1. trigonal InMg2SbTe2(01-14) surface (space group P3m1): r2SCAN+rVV10 surface energy 0.49 J/m2
2. trigonal Cd2LaKTe2S2(01-14) surface (space group P-3m1): r2SCAN+rVV10 surface energy 0.51 J/m2
3. tetragonal Pt4PdS5(001) surface (space group P4_2/mmc): r2SCAN surface energy 0.93 J/m2
4. monoclinic TiRa2O4(10-3) surface (space group P2_1/c): r2SCAN surface energy 0.67 J/m2
5. chalcopyrite cadmium tin diphosphide(101) surface: r2SCAN surface energy 0.69 J/m2
6. trigonal TmGeO(10-13) surface (space group P-3m1): r2SCAN surface energy 1.01 J/m2
7. Cu2Au (space group Cmmm), (151) surface: r2SCAN surface energy 1.32 J/m2
8. tetragonal Bi2CaNa4(213) surface (space group I-42d): r2SCAN+rVV10 (remark: perhaps lowered by a distortion) surface energy 0.35 J/m2
9. triclinic Cu2Mg11Sb8(001) surface (space group P-1): r2SCAN surface energy 0.49 J/m2
10. orthorhombic SnZrO4(110) surface (space group Cmmm): r2SCAN surface energy 1.37 J/m2
11. monoclinic B4O5N3H7(001) surface (space group P2_1): r2SCAN+rVV10 surface energy 0.16 J/m2
12. alpha-sodium vanadium trioxide(010) surface (space group C2/c): r2SCAN+rVV10 surface energy 0.50 J/m2
13. chalcopyrite cadmium silicon diarsenide(101) surface: r2SCAN surface energy 0.80 J/m2
14. monoclinic AlGaS3(31-2) surface (space group Cm): r2SCAN+rVV10 (remark: may be polar) surface energy 0.73 J/m2
15. fluorite-type thulium dihydride(110) surface: r2SCAN surface energy 1.24 J/m2
16. rhombohedral magnesium indium telluride(0001) surface (space group R-3m): r2SCAN+rVV10 surface energy 0.12 J/m2
17. CsHgBr3 (space group Pm-3m), (210) surface: r2SCAN+rVV10 surface energy 0.27 J/m2
18. tetragonal CuNi3Ge6(111) surface (space group I4/mmm), non-spin-polarized: r2SCAN surface energy 0.69 J/m2
19. orthorhombic TcReB4(001) surface (space group Pmma): r2SCAN surface energy 3.11 J/m2
20. triclinic ReTi5Zr3(110) surface (space group P1): r2SCAN surface energy 1.99 J/m2
21. cubic Ti2NdKO6(110) surface (space group Fm-3m): r2SCAN+rVV10 (remark: may be polar) surface energy 3.62 J/m2
22. TiW (space group Fd-3m), (331) surface: PBEsol surface energy 2.67 J/m2
23. ThS (space group P63/mmc), (10-12) surface: r2SCAN surface energy 1.11 J/m2
24. tetragonal AlYO(101) surface (space group P4/nmm): r2SCAN surface energy 0.73 J/m2
25. tetragonal AgBaNaSiTe4(310) surface (space group I-4): r2SCAN surface energy 0.33 J/m2
26. Cd2Sn2SbP3 (space group C2), (001) surface: r2SCAN+rVV10 surface energy 0.68 J/m2
27. orthorhombic BaRbSb(101) surface (space group Pnma): r2SCAN surface energy 0.34 J/m2
28. hexagonal SnRh(11-21) surface (space group P6/mmm): r2SCAN surface energy 1.41 J/m2
29. rhombohedral InZnAsTe(01-12) surface (space group R3m): r2SCAN+rVV10 (remark: may be polar) surface energy 0.76 J/m2
30. cubic Rh2Te(111) surface (space group Fm-3m): PBEsol surface energy 1.02 J/m2
31. monoclinic hafnium titanate(10-1) surface (space group P2_1): r2SCAN surface energy 1.24 J/m2
32. Na3Li3Lu4O9 (space group Cm), (20-1) surface: r2SCAN (remark: may be polar) surface energy 1.08 J/m2